{"compound": "a free-standing (110) film of 10 cation layers cut from rock salt (Fm-3m) ZnO", "system": "bare", "method": "one-shot HSE06 on r²SCAN+rVV10 orbitals and geometries", "remark": "not checked against measurements; the k-mesh can miss a band edge", "two-surface average ionization energy (IE) [eV]": 6.29, "electron affinity referenced to the mean vacuum level of the two surfaces [eV]": 4.48, "calculated energy band gap (counting any surface states) [eV]": 1.81}
{"compound": "isolated slab with 6 metal-atom layers built from bulk antipolar Pbca ZrO₂ in the (100) orientation", "system": "indices based on a 10.1 × 5.3 × 5.1 Å unit cell, Cl substituted for 1 O per 27 Å² on each face, 2 Cl per O removed", "method": "HSE06 on r²SCAN+rVV10 geometries", "remark": "not checked against measurements; the k-mesh can miss a band edge", "two-surface average ionization energy (IE) [eV]": 8.46, "electron affinity referenced to the mean vacuum level of the two surfaces [eV]": 4.34, "calculated energy band gap (counting any surface states) [eV]": 4.12}
{"compound": "a free-standing (100) film of 8 cation layers cut from rutile (P42/mnm) SnO2", "system": "bare", "method": "r²SCAN+rVV10", "remark": "not checked against measurements; the k-mesh can miss a band edge", "two-surface average ionization energy (IE) [eV]": 8.41, "electron affinity referenced to the mean vacuum level of the two surfaces [eV]": 6.42, "calculated energy band gap (counting any surface states) [eV]": 1.99}
{"compound": "freestanding Hf₀.₅Zr₀.₅O₂ membrane with (110) faces and 6 cation layers, derived from the tetragonal P42/nmc polymorph", "system": "indices in the a, b, c = 3.6, 3.6, 5.2 Å setting, Hf/Zr alternating plane by plane, after adsorption of 2 NH₃ per side per 26 Å² cell", "method": "r²SCAN+rVV10", "remark": "the same calculation in HSE06 missed its lab check; it may have no barrier to the lower form; sensitive to the arrangement of H; only metastable; the k-mesh can miss a band edge", "ionisation potential from the bulk valence band maximum averaged over the two faces [eV]": 5.58}
{"compound": "Pbcn TiO₂ (001) slab model (α-PbO₂ prototype, 5 cation layers, no substrate)", "system": "4.5 x 5.5 x 4.9 Å reference cell for hkl, uncovered surfaces", "method": "r²SCAN+rVV10", "remark": "the same calculation in HSE06 missed its lab check; the k-mesh can miss a band edge", "ionisation potential from the bulk valence band maximum averaged over the two faces [eV]": 7.33}
{"compound": "M-phase (P21/c) HfO₂ (-111) film with 5 layers of metal ions and vacuum on both sides", "system": "4 H₂O(ads) per side per cell, cell area 44 Å²", "method": "r²SCAN+rVV10", "remark": "not checked against measurements; some molecules are loosely bound and turn easily; sensitive to the arrangement of H; the k-mesh can miss a band edge", "IE (higher-E_vac face) [eV]": 5.50, "ionization energy of the surface with the lower vacuum level [eV]": 5.44, "electron affinity of the surface with the higher vacuum level [eV]": 0.84, "E_vac − E_CBM on the side where the vacuum level is lower [eV]": 0.77, "calculated energy band gap (counting any surface states) [eV]": 4.67}
{"compound": "a free-standing (001) film of 8 cation layers cut from θ (C2/m) Al2O3", "system": "indexed on a 11.8 × 2.9 × 5.6 Å cell, bare", "method": "r²SCAN+rVV10", "remark": "the same calculation in HSE06 missed its lab check; the k-mesh can miss a band edge", "ionisation potential from the bulk valence band maximum averaged over the two faces [eV]": 10.16}
{"compound": "freestanding (101)-oriented rutile GeO₂ (P42/mnm) film 5 cation layers thick", "system": "nothing adsorbed on either face", "method": "r²SCAN+rVV10", "remark": "the same calculation in HSE06 missed its lab check; the k-mesh can miss a band edge", "ionisation potential from the bulk valence band maximum averaged over the two faces [eV]": 7.79}
{"compound": "free-standing α-Ga₂O₃(01-12) thin film (corundum, R-3c, 6 cation layers)", "system": "5.0 x 5.0 x 13.4 Å reference cell for hkl, uncovered surfaces", "method": "r²SCAN+rVV10", "remark": "the same calculation in HSE06 missed its lab check; the k-mesh can miss a band edge", "ionisation potential from the bulk valence band maximum averaged over the two faces [eV]": 7.26}
{"compound": "free-standing wz-AlN(11-20) (bulk space group P6_3mc, thickness of 7 cation layers)", "system": "nothing adsorbed on either face", "method": "r²SCAN+rVV10", "remark": "the same calculation in HSE06 missed its lab check; the k-mesh can miss a band edge", "ionisation potential from the bulk valence band maximum averaged over the two faces [eV]": 6.26}
{"compound": "M-phase (P21/c) ZrO₂ (-111) film with 6 layers of metal ions and vacuum on both sides", "system": "Y-doped in the first subsurface cation layer, 2 Y on Zr sites and 1 oxygen vacancy per 44 Å², unpassivated", "method": "r²SCAN+rVV10", "remark": "not checked against measurements; the k-mesh can miss a band edge", "ionisation energy I for the face near the dopant sites [eV]": 6.33, "ionization energy I of the face farther from the dopants [eV]": 6.85, "electron affinity (EA) at the face closest to the dopants [eV]": 2.33, "electron affinity of the far surface [eV]": 2.84, "calculated energy band gap (counting any surface states) [eV]": 4.01}